{"formula": "cubic perovskite CaTiO₃", "case": "started as Pm-3m", "xc": "WC", "remark": "doubtful: it includes the strain energy of another functional's geometry", "energy per atom referenced to the Cmcm structure [meV/atom]": 54.29}
{"formula": "NaOH", "sg": "Pbcm, No. 57", "xc": "DFT (PBEsol)", "energy per atom referenced to the Cmcm structure [meV/atom]": -2.66}